| Crystal | Symmetry | Case | Functional | Result |
|---|---|---|---|---|
| Sc₅CO₅ | No. 12 | (1 0 0)-oriented surface, film 14.2 angstroms in thickness | DFT-r2SCAN | mean distance to the closest neighbouring atom 2.119 Å; film thickness (nucleus to nucleus) 12.71 Å; min. internuclear distance 2.045 Å |
| CdHg2Te3 | Cmc21 | - | PBEsol+D3(BJ) | calculated bandgap energy 0.00 eV |